crystal; space group; system; functional; remark; result
cubic Y2O3; Ia-3; F on O's site next to F on O's site, charge +1, spin 1/2, about C1 symmetry, nucleus: Y with 5 O at 2.21 to 2.35 Å and 1 F at 2.49 Å, 4.07 Å from the atom with the most spin, mean of 2 alike; hybrid DFT (HSE06); this charge is never the stable one; "site spin magnetisation (Voronoi-cell integration) 0.131 electrons; local s-channel spin population (PAW-sphere projection) 0.007 electrons; p contribution to the site's PAW-sphere spin magnetisation 0.024 electrons; d-orbital spin population in the atom's PAW sphere 0.056 electrons; f-electron spin density integrated over the atomic PAW sphere 0.004 electrons"
4H-SiC(11-20), clean before adsorbing 1.9 I nm⁻²; -; simulation cell with a 1.07 nm² cross-section parallel to the surface; r2SCAN+rVV10; from a provisional projection; "mean ICOHP of the intact Si–C back bonds before modification, for surface Si bonded to 1 I of the added atoms -8.46 eV; post-modification mean ICOHP of surviving back bonds to C at surface Si bonded to 1 added I -7.19 eV"
amorphous oxide with a metal composition of In:Ga:Zn = 1:4:1; -; "Ga atom (bonded to 4 O; 2.80 Å from the defect) at an O vacancy (charge 0; the missing O was bonded to 1 In, 2 Ga and 1 Zn; nearest metals Ga at 1.5 Å, Zn at 1.8 Å, In at 2.3 Å, Ga at 2.8 Å and Zn at 3.1 Å)"; DFT (r2SCAN); "not checked against measurements; a learned potential made the glass; with the core hole its sign may differ"; "initial-state Ga 1s binding energy relative to the average for gallium in the defect-free film 0.42 eV; defect-induced initial-state shift in the Ga 1s binding energy of the same atom 0.23 eV"
outward diffusion of F at the Ir(111) surface; -; the most weakly bound atom of an adsorbed layer of 5.2 F atoms/nm² (3 per cell), with the others left on the surface, from its most stable site 2.15 to 4.3 Å deep to that on the surface; BEEF-vdW on rescaled rev-vdW-DF2 geometries; "not checked against measurements; metastable, as a structure with a displaced host atom lies over 1 eV lower; the saddle leads to a state with a displaced host atom; the saddle leads to a state with another adatom moved; not the effective barrier, as the route passes a lower minimum that would trap the atom"; energy of the saddle point relative to the starting site, without zero-point energy -0.01 eV
Cu2O; Pn-3m; interstitial Ag; DFT (r2SCAN); "the spin is unsure; a lower state may be missing; this charge state isn't settled"; local magnetic moment on the Ag atom in charge state 0, within its PAW sphere 0.07 Bohr magnetons
amorphous Si2N2O; -; reaction Si-O + H2S → Si-SH + H-O of one molecule with one Si-O bond, at one 1.61 Å bond picked as typical, with the attacked Si bonded to 1 O and 3 N, and the leaving O to 2 Si at an angle of 163° to the bond; r2SCAN on r2SCAN+rVV10 geometries; "barely checked against measurements; a learned potential made the glass; other bonds change too; probably about 0.2 eV too low, to judge by coupled cluster on molecules; the highest of 2 saddles; includes the molecule's move from another atom, where it may react more easily; a higher saddle may lie on the way"; ΔE‡ relative to the molecule's lowest minimum beside the bond 2.61 eV
P on the Si site near the interface of Si4O5N2 on Si(001); -; interface 2, depth 1.6 Å into a-Si4O5N2, CN(N) = 1, CN(O) = 3; hybrid DFT (HSE06); one site in one model; "net magnetic moment (spin only) in charge state -1 0.00 Bohr magnetons; closest-neighbor bond length of the P atom, to O, charge state -1 1.628 Å; IAO charge of the P atom, charge state -1 1.19 e"
H adatom on Ni-terminated δ-Ni2Si(100) (b < a < c setting) with 2.9 PF3 nm⁻² preadsorbed; -; 1.05 nm² of surface per periodic cell; optB88-vdW//rev-vdW-DF2; the same calculation in rev-vdW-DF2 missed its lab check on clean surfaces; "ΔEf (vs. H2(g)) -0.28 eV; shift in adsorption energy vs. the clean surface (positive if weaker) -0.06 eV"
2H-MoTe2; -; substitutional cadmium on the molybdenum site (Cd_Mo); r2SCAN+rVV10; -; Bader charge on Cd for defect charge state q = +2 0.45 e
ordered Mg0.75Cd0.25Te; P-43m; substitutional arsenic on the cadmium site (As_Cd), ordered phase of the alloy; hybrid DFT (HSE06); this charge state isn't settled; "shortest As–Te bond length, q = +2 2.71 Å; off-centre displacement of the As atom at charge +2 0.01 Å"
ZnO(10-10) (wurtzite), hydroxylated, with 3.0 terminal OH/nm², 3.0 bridging OH/nm² and 3.0 H2O/nm²; -; "O atom (in C9H21O3Ti; bonded to C and Ti; accepting an H bond from O; one of 3 alike) of the adsorbed product of the step O-H* + Ti(OiPr)4 → O-Ti(OiPr)3* + iPrOH, adsorption density 0.75 nm⁻²"; r2SCAN on r2SCAN+rVV10 geometries; the product may have lower forms; "O Bader charge (ground state) -1.21 e; final-state Bader charge of O, including the core-hole charge -0.72 e; number of electrons gained by the adsorbate on core-hole formation from Bader analysis, which overestimates the charge transfer 0.19; full span of initial-state O 1s XPS shifts within the set of like atoms (highest − lowest) 0.10 eV"
the reaction SiH2Cl2* → SiH2Cl* + Cl* on Ni/Si-terminated NiSi(111) precovered with 1.9 dmap per nm²; -; 1.54 nm² cell, dmap: 1-dimethylamino-2-propoxide; r2SCAN+rVV10//rev-vdW-DF2; "not checked against measurements; an adsorbed state may be short-lived; only a state on top of the layer, and a chemisorbed one may have been missed; the layer has a lower arrangement that the search missed"; reaction energy for separately adsorbed reactants and products -1.54 eV
gaseous HfBr; -; name: hafnium monobromide; binary-encounter-Bethe (BEB) theory on G0W0 levels//ωB97X-D3(BJ); not checked against measurements; "total ionisation cross section σ_ion for 50 eV electrons 11.1 Å²; total ionisation cross section σ_ion for 70 eV electrons 10.7 Å²; total ionisation cross section σ_ion for 100 eV electrons 9.78 Å²; total ionisation cross section σ_ion for 200 eV electrons 7.14 Å²; total ionisation cross section σ_ion for 500 eV electrons 3.95 Å²; total ionisation cross section σ_ion for 1000 eV electrons 2.34 Å²"
ZrO2/SiO2 on Si(001); -; "O atom (bonded to 2 Si at 1.60 to 1.68 Å with an angle of 146°; 2.5 Å from the defect's centre; at the Si/SiO2 interface at the channel's upper face) at interstitial H (charge +1; 0.9 Å into the Si from the Si/SiO2 interface at the channel's upper face) in a stack"; r2SCAN ΔSCF on HSE06 geometries; "atoms' shifts narrowly missed their lab check; one small model of the interface"; O 1s core-electron binding energy (CEBE) minus its mean inside the amorphous SiO2 on the channel's top face without the defect -0.05 eV
gaseous Al2(OSiMe3)2Cl4; -; from the crystal, s.g. P21/c, 2 f.u./primitive cell; rev-vdW-DF2; -; lowest normal-mode frequency (harmonic) 19 cm-1
monoclinic ZrO2; P21/c; Li on Zr's site, charge -2, spin 1/2, about C1 symmetry, nucleus: O with 3 Zr at 2.05 to 2.20 Å, 2.72 Å from the atom with the most spin; hybrid DFT (HSE06); this charge is never the stable one; "isotropic part of the ¹⁷O hyperfine tensor -10.1 MHz; anisotropic part b of the ¹⁷O hyperfine interaction (A∥ = a_iso + 2b) -7.38 MHz; site spin magnetisation (Voronoi-cell integration) 0.041 electrons; local s-channel spin population (PAW-sphere projection) 0.002 electrons; p contribution to the site's PAW-sphere spin magnetisation 0.037 electrons"
restructured hexagonal La2O3(0001) surface, hydroxylated with OH groups, onto which 6.7 HF per nm² have been adsorbed; -; simulation cell with a 1.20 nm² cross-section parallel to the surface; r2SCAN+rVV10; a rebuilt layer, which a real surface needn't reach; number of cleaved back bonds in the supercell 13
aqueous cleavage of the Hf-O bond of Hf(OH)3-OHf(OH)3 (a cluster model of HfO2) by oxalic acid; -; with 3 extra explicit water molecules and 1 M etchant, route where the new group first attaches to the metal; LC-ωPBE-D3(BJ)/SMD//B3LYP-D4; "this method missed its lab check; the metal has fewer neighbors than in many solids, so may react far more easily than its film; the metal may hold too few waters; ωB97M-V's barriers on metals are below measured ones; forms with a further bridge, which can be much lower, were left out"; "overall free-energy barrier ΔG‡ (25 °C, largest climb from the reactants or any earlier minimum, even an off-pathway one) 54.0 kJ/mol; log10 of the pseudo-first-order Eyring rate constant per bond in s⁻¹ at 25 °C and 1 mol/L etchant 3.3"
CHCHCH on Pt(111); -; -; rev-vdW-DF2; -; "nearest surface Pt distance from adsorbate C 2.01 Å; carbon–hydrogen bond length in the adsorbate 1.10 Å; d_max(C-C) within the adsorbate 1.46 Å"
zinc-blende GaAs; F-43m; Pt on Ga's site, charge +1, spin 1, about Cs symmetry, nucleus: Pt with 4 As at 2.42 to 2.44 Å, part of the defect and with the most spin; DD-PBE0 on HSE06 geometries; "transition-metal guests' couplings missed their lab check; the ground state is unsure; sensitive to the k-mesh; the orbital term is left out, and may be large"; b(¹⁹⁵Pt) (A∥ = a_iso + 2b) -89.3 MHz
adsorbate-free Ru(0001); -; band of the symmetric C-H stretch of CH3 bonded to Si (one mode per cell) at the reacting site after the step SiHMe3 → SiMe3* + H*, cell covering 1.0 square nanometres; rev-vdW-DF2; the product may have lower forms; mean length of the bonds involved in the stretch 1.104 Å
amorphous indium-gallium oxide (1:2 In:Ga); -; O atom (neighbours Ga at 1.86 Å (which has 4 O), Ga at 1.96 Å (5 O), Ga at 2.17 Å (5 O), In at 2.28 Å (7 O)), quenched sample no. 1, free of defects, convolved with a 1 eV broadening function, energies calibrated on the observed peak of ZnO; LAK with a full core hole on r2SCAN geometries; "such values missed their lab check; a learned potential made the glass"; "O K-edge absorption onset at a cross section of 0.25 Mb 532.72 eV; center of gravity of the O K-edge absorption from 528 to 548 eV 538.84 eV; O K-edge XAS peak position (1st of 4 peaks) 534.2 eV; O K-edge XAS peak position (peak 2 of 4) 536.3 eV; O K-edge photoabsorption peak location (no. 3 of 4) 538.3 eV; 4th peak energy in O K-XANES (of 4 peaks) 543.6 eV"
GaSb (space group F-43m) doped with 2.7×10²⁰ cm⁻³ C occupying 1.56% of the Sb sublattice; -; neutral dopant repeated periodically, cell clamped at the dopant-free r2SCAN+rVV10 lattice, SO coupling ignored; TASK on r2SCAN geometries; not checked against measurements; "EV(doped) − EV(undoped) with the host cores aligned 0.002 eV; retained spectral weight at the valence band maximum (VBM) 98 %; C contribution to the valence band maximum 0.6 %; EC(doped) − EC(undoped) with the host cores aligned -0.117 eV; fraction of spectral weight preserved at the conduction band edge 92 %; projection of the CBM state onto C 2.5 %"
amorphous oxide with a metal composition of In:Ga:Zn = 4:1:1; -; "O atom (bonded to 2 In and 1 Ga; 3.83 Å from the defect) at an O vacancy holding one H (charge -1; as H on metal; the missing O was bonded to 1 In and 2 Ga; nearest metals Ga at 1.6 Å, In at 1.7 Å, Ga at 2.1 Å, In at 3.5 Å and In at 3.6 Å)"; DFT (r2SCAN); "not checked against measurements; a learned potential made the glass; it may ionize in a larger cell; metals trap two of the electrons, and in HSE06 such forms are almost never as stable as charge +1; without the cell's charged background, about 0.2 eV higher per unit of positive charge; with the core hole its sign may differ"; "initial-state O 1s binding energy relative to the average for oxygen in the defect-free film -0.51 eV; defect-induced initial-state shift in the O 1s binding energy of the same atom -0.18 eV"
wurtzite GaN; -; substitutional phosphorus on the nitrogen site paired with substitutional lithium on the gallium site (P_N–Li_Ga), charge -2, C3v symmetry, local vibrational mode: the 2nd highest of 7, mostly of atoms other than the defect's Li, 2-fold degenerate; PBEsol at r2SCAN's lattice; may lie within the host's longitudinal optical band; wave number within the harmonic approximation 737 cm-1
initially pristine α-Al2O3(1-102) after substitution of 2 F for each of 4.1 O atoms per nm²; -; simulation cell with a 1.22 nm² cross-section parallel to the surface; rev-vdW-DF2//r2SCAN+rVV10; a rebuilt layer, which a real surface needn't reach; vacuum level offset between the modified and unmodified surfaces (modified minus unmodified), referenced to the bulk-like region of the slab 1.48 eV
Cl-doped Σ9 (114)[1-10] symmetric tilt grain boundary in fcc Rh; -; with 0.82 solute atoms per square nanometre; DFT (r2SCAN); this method missed its lab check; ΔE_seg of the lowest-energy segregation site vs. the most stable bulk Rh site (negative = favourable) -0.97 eV
layered hexagonal (held flat) ZnO with Be on 25% of the cation sites; -; clamped to the wurtzite phase's (0001) plane at 0% biaxial strain, one quasi-random Zn36Be12O48 cell; DFT (r2SCAN); not checked against measurements; "lattice constant a 3.097 Å; unit-cell parameter c 5.076 Å"
product complex of the gas-phase reaction Hf(N(CH3)2)4 + C6H5OH → Hf(OC6H5)(N(CH3)2)3 + HN(CH3)2; -; "singlet; second reactant: a molecular model of a phenolic hydroxyl; surface modeled: an oxidised carbon mask, or a resist"; ωB97M-V//ωB97X-D3(BJ); not checked against measurements; 298 K enthalpy referenced to the isolated reactants -157.8 kJ/mol
Ru(EtCp)2 adsorbed on bare cubic TaN(100), distorted; -; adsorbed without dissociation, 0.65/nm²; r2SCAN+rVV10; "a lower magnetic state wasn't used; partly dissociated, with a bond stretched by over 18%; the thin slab distorts; the surface is metastable, as it has a lower form; a bond of the surface opens"; "minimum C-Ta distance between adsorbate C and surface Ta 2.27 Å; minimum Ru-Ta distance between adsorbate Ru and surface Ta 2.28 Å; maximum change in Ru–C bond length upon adsorption 1.596 Å; largest C-C bond length change upon adsorption 0.094 Å; maximum change in C–H bond length upon adsorption 0.022 Å"
amorphous SiO2 with 4.1 OH per nm²; -; "reaction O-H* + O-Sb(NMe2)2* → (O)2Sb(NMe2)* + HNMe2 (later ligand exchange; following O-H* + Sb(NMe2)3 → O-Sb(NMe2)2* + HNMe2; the grafted Sb is bonded to one O of the surface), 1.45 nm² cell"; HSE06-D3(BJ)//r2SCAN+rVV10; "r2SCAN+rVV10 missed its lab check on barriers; may be largely strain; one patch of a glass that a learned potential made"; "activation energy 0.22 eV; reverse barrier height with respect to the products in their adsorbed state 0.19 eV; overall barrier height, largest energy difference between any state and a later, higher one, counting desorption 0.82 eV"
single-layer α-In2Se3-structured Al2SSe2 with atomic planes Se/Al/S/Al/Se from the bottom up; -; in a form with sixfold metals and the middle anion centred (AbCaB), on its own relaxed lattice; DFT (LDA); not checked against measurements; energy relative to the polar form 195.02 meV per 5-atom cell